compound, symmetry, system, functional, remark, result
InGa3AsBi3, "R3m, no. 160", cell parameters taken from InGa3AsSb3, r²SCAN, -, average nearest-neighbour interatomic distance 2.603 Å; mean bond length between the Bi site and its 4 nearest neighbours 2.707 Å
CsKHgO2, "I4mm, no. 107", -, HSE, doubtful: two programs disagree under PBEsol, average nearest-neighbour interatomic distance 2.304 Å
Nb3Pd2, I4/mmm, "+3% biaxial strain in the (001) plane, other dimensions held", r²SCAN, -, average nearest-neighbour interatomic distance 2.878 Å; shortest bond length from Pd to its first coordination sphere 2.878 Å; maximum distance from Pd to its first-shell neighbors 2.916 Å
Zr2InC, "R3m, no. 160", cell parameters taken from Nb2InC, r²SCAN, -, average nearest-neighbour interatomic distance 2.410 Å; mean bond length between the Zr site and its 3 nearest neighbours 2.214 Å
zircon-type lutetium vanadate, -, "uniaxial strain ∥ [001]: +2.4%, transverse dimensions constant", r²SCAN, -, average nearest-neighbour interatomic distance 1.803 Å; shortest bond length from O to its first coordination sphere 1.713 Å; maximum distance from O to its first-shell neighbors 1.713 Å
Mg2PbSiP4, "I-4, no. 82", cell parameters taken from Mg2PbSiAs4, r²SCAN, -, average nearest-neighbour interatomic distance 2.447 Å; mean bond length between the P site and its 4 nearest neighbours 2.582 Å
FePt2Ni, "P4/mmm, no. 123", "(001)-plane biaxial strain: +1%, cell clamped out of plane", r²SCAN, -, average nearest-neighbour interatomic distance 2.665 Å; shortest bond length from Fe to its first coordination sphere 2.665 Å; maximum distance from Fe to its first-shell neighbors 2.753 Å
TiSnS2Se2, P-3m1, on the lattice of TiPtS2Se2, r2SCAN+D3(BJ), -, average nearest-neighbour interatomic distance 2.538 Å; mean bond length between the Sn site and its 6 nearest neighbours 2.631 Å
ScAgSe2, "P3m1, no. 156", cell parameters taken from ScAgS2, HSE, -, average nearest-neighbour interatomic distance 2.517 Å; mean first-shell distance at the Se site 2.603 Å
PbGeTe4, "I422, no. 97", "(001)-plane biaxial strain: +1%, cell clamped out of plane", r²SCAN, -, average nearest-neighbour interatomic distance 2.970 Å; shortest bond length from Te to its first coordination sphere 2.787 Å; maximum distance from Te to its first-shell neighbors 2.787 Å
BaMgC2O6, "R-3, no. 148", cell parameters taken from SrMgC2O6, r²SCAN, -, average nearest-neighbour interatomic distance 1.500 Å; mean bond length between the Ba site and its 6 nearest neighbours 2.782 Å
AlSbO3, "R3m, no. 160", -, r²SCAN, -, average nearest-neighbour interatomic distance 1.891 Å; lattice parameter along the a axis 5.387 Å; c-axis length 6.771 Å; mean bond length between the Al site and its 6 nearest neighbours 1.939 Å